{"formula": "monoclinic HfO2", "case": "Tc on the Hf site, charge 0, spin 3/2, about C1 symmetry, nucleus: Tc with 6 O at 1.93 to 2.16 Å, part of the defect and with the most spin", "xc": "PBEsol on HSE06 geometries", "remark": "not checked against measurements", "quadrupole coupling eQVzz/h of ⁹⁹Tc [MHz]": -8.32}
{"formula": "reaction Ru(hfac)2(CO)2* → Ru(hfac)(CO)2* + hfac* on Ru(0001) precovered with 5.0 H per nm²", "case": "1.59 nm² cell, hfac: hexafluoroacetylacetonate", "xc": "rev-vdW-DF2", "remark": "this method missed its lab check on clean surfaces' barriers; the search may have missed a lower arrangement of the layer; any barrier to entering the layer is left out; DFT didn't follow the whole path", "energy of the transition state relative to the gas-phase reactant [eV]": -2.49}
{"formula": "amorphous In-Zn oxide (In:Zn = 1:2)", "case": "In atom (with a share of the trapped electrons; neighbours O at 2.13, 2.18, 2.26 and 2.29 Å; nearest metal In at 3.02 Å; 2.2 Å from the defect) at an O vacancy holding one H (charge -1; as H on metal; the missing O was bonded to 3 In and 1 Zn; nearest metals In at 2.2 Å, In at 2.2 Å, Zn at 2.3 Å, In at 2.3 Å and In at 3.1 Å)", "xc": "DFT (r2SCAN)", "remark": "such values missed their lab check, which had only other elements; a learned potential made the glass; it may ionize in a larger cell; metals trap two of the electrons, and in HSE06 such forms are almost never as stable as charge +1", "quadrupole coupling C_Q of ¹¹⁵In [MHz]": -172, "field-gradient asymmetry η": 0.36}
{"formula": "clean amorphous Al2O3 surface after O-to-S exchange at 14.4 sites per nm²", "case": "1.11 nm² cell", "xc": "RPBE//r2SCAN+rVV10", "remark": "a rebuilt layer, which a real surface needn't reach; one patch of a glass that a learned potential made; the slab may be too thin", "shift of the vacuum level from the unmodified surface (against the potential deep in the slab) [eV]": 1.14}
{"formula": "pristine (0001) facet of Co", "case": "ordered monolayer of the thiol C18H38S (R-SH → RS* + ½ H2, R = octadecyl), 4.76 molecules per nm², 1 per cell", "xc": "r2SCAN+rVV10 on rev-vdW-DF2 geometries", "remark": "not checked against measurements; uncertain by about 0.2 μB", "change in the ferromagnetic slab's spin moment on coating [μB per molecule]": 0.0}
{"formula": "amorphous In-Zn oxide (In:Zn = 5:1)", "case": "O atom (bonded to 3 In; 3.79 Å from the defect) at interstitial H (charge +1; as a hydroxyl; nearest metals In at 2.6 Å, In at 2.7 Å, In at 2.7 Å, In at 2.8 Å and In at 2.8 Å)", "xc": "DFT (r2SCAN)", "remark": "not checked against measurements; a learned potential made the glass; without the cell's charged background, about 0.2 eV higher per unit of positive charge; with the core hole its sign may differ", "initial-state O 1s binding-energy shift (relative to its element's mean in the defect-free film) [eV]": -0.47, "initial-state O 1s binding-energy shift (relative to the same atom without the defect) [eV]": 0.04}
{"formula": "α-cristobalite SiO2(101) with a single-silanol density of 4.9 nm⁻²", "case": "band of the symmetric Si-C stretch of CH3 bonded to Si (mixed with the symmetric Si-O stretch of O bonded to two Si; one mode per cell) at the reacting site before the step O-SiMe3* + InMe3 → O-InMe2* + SiMe4 (earlier: SiMe3(NMe2) binds at O-H and loses NMe2 as HNMe2), 1.6 nm² cell", "xc": "r2SCAN+rVV10", "remark": "less sure, as it couples to atoms that were held", "share of the named motion in the band [%]": 72}
{"formula": "gas-phase insertion reaction of SiCl2 with RhH(CO)4 giving Rh(SiHCl2)(CO)4", "xc": "transition-state theory with Eckart tunneling on r2SCAN-D4//ωB97X-D3(BJ)", "remark": "the same calculation in ωB97M-V missed its lab check on rates; may be far slower at low pressure", "log10 of the rate constant in cm³ molecule⁻¹ s⁻¹ (100 °C, high-pressure limit)": -20.4, "log10 of the rate constant in cm³ molecule⁻¹ s⁻¹ (200 °C, high-pressure limit)": -19.3, "log10 of the rate constant in cm³ molecule⁻¹ s⁻¹ (300 °C, high-pressure limit)": -18.5, "log10 of the rate constant in cm³ molecule⁻¹ s⁻¹ (400 °C, high-pressure limit)": -17.9}
{"formula": "bixbyite indium(III) oxide", "case": "Tc incorporated on the In sublattice (Tc_In), charge +1, spin 3/2, on the In site with 6 O at a mean 2.18 Å, about S6 symmetry, nucleus: O with 1 Tc at 2.04 Å and 3 In at 2.19 to 2.27 Å, 2.04 Å from the atom with the most spin, mean of 6 alike", "xc": "r2SCAN on HSE06 geometries", "quadrupole coupling eQVzz/h of ¹⁷O [MHz]": -2.21, "net spin on the atom (in its Voronoi cell) [electrons]": 0.069}
{"formula": "glassy TiSi2O6", "case": "one Kr atom, at one cell's lowest site, centred 3.21 Å from the nearest atom of the undisturbed glass, closest contact Kr to O 3.25 Å", "xc": "rev-vdW-DF2 on r2SCAN+rVV10 geometries", "remark": "not checked against measurements; a learned potential made the glass", "solution energy (from the free gas, negative if bound) [eV]": -0.26}
{"formula": "gaseous Si(NCO)", "case": "name: (isocyanato)silicon", "xc": "binary-encounter-Bethe (BEB) theory on Hartree-Fock orbitals with an ωB97M-V threshold", "remark": "this method missed its lab check", "peak total electron-impact ionization cross section [Å²]": 7.64}
{"formula": "W_Zn with added H near the a-Al2O3/a-InGaZn4O7 interface", "case": "6.9 Å into the amorphous InGaZn4O7 from interface 1", "xc": "HISS", "remark": "one site in one model; a lower state of another sort isn't counted; not checked against measurements", "binding energy (positive if bound) relative to a free H atom (Fermi level at the CBM of amorphous InGaZn4O7) [eV]": 2.25}
{"formula": "germanium (Ge)", "sg": "Fd-3m, cubic", "case": "ordered alloy formed by replacing 1 out of every 16 Ge atoms with O, neutral Ge15O cell of symmetry Imm2, in shear on (111) along [11-2], other stresses relaxed", "xc": "DFT (r2SCAN)", "remark": "the cell distorts with no load, and only one orientation of that was followed", "strain energy (at 21% shear strain) [meV/atom]": 82.7, "strain energy (at 24.5% shear strain) [meV/atom]": 105.6, "strain energy (at 28% shear strain) [meV/atom]": 128.8, "strain energy (at 31.5% shear strain) [meV/atom]": 151.9}
{"formula": "cubic diamond (carbon)", "case": "S at a substitutional site (S_C), charge +1, spin 1/2, about C3v symmetry, nucleus: C with 4 C at 1.54 to 1.56 Å, 2.94 Å from the atom with the most spin, mean of 3 alike", "xc": "hybrid DFT (HSE06)", "isotropic ¹³C hyperfine coupling a [MHz]": 27.6, "axial ¹³C hyperfine coupling b (A∥ = a + 2b) [MHz]": 0.88, "net spin on the atom (in its Voronoi cell) [electrons]": 0.007, "net s spin on the atom (in its PAW sphere) [electrons]": 0.004, "net p spin on the atom (in its PAW sphere) [electrons]": 0.003}
{"formula": "pristine (111) facet of Cu", "case": "ordered monolayer of the alcohol C10H5F17O (R-OH → RO* + ½ H2, R = 1H,1H,2H,2H-perfluorodecyl), 3.64 molecules per nm², 2 per cell", "xc": "optB88-vdW on rev-vdW-DF2 geometries", "remark": "not checked against measurements; noisy by about 0.05 eV", "work function of the uncoated surface [eV]": 5.06}
{"formula": "perovskite BaTiO3 with 1 Sc for Ti and 1 Nb for Ti in 8 formula units", "case": "lowest arrangement found, stress-free, space group Cm, pseudocubic axes a ≤ b ≤ c", "xc": "PBEsol on r2SCAN+rVV10 geometries", "remark": "not checked against measurements", "mean Born effective charge of O along a [e]": -3.02, "mean Born effective charge of O along b [e]": -3.02, "mean Born effective charge of O along c [e]": -2.86}